{"formula": "Pb4CdSTe4", "sg": "R-3m", "xc": "PBEsol", "bulk modulus K [GPa]": 50}
{"formula": "ZnCaBaCs₂Se₄", "sg": "Cm", "xc": "PBEsol", "bulk modulus K [GPa]": 18}